Calculated properties

We ran evGW0@r2SCAN on Te2SeSO8 [Cm] (+1% uniaxial strain along [010], other dimensions held) and found that its calculated bandgap energy is 4.64 eV.
We ran r2SCAN meta-GGA on Cr4 N1 [No. 221] and found that its calculated bandgap energy is 0.00 eV.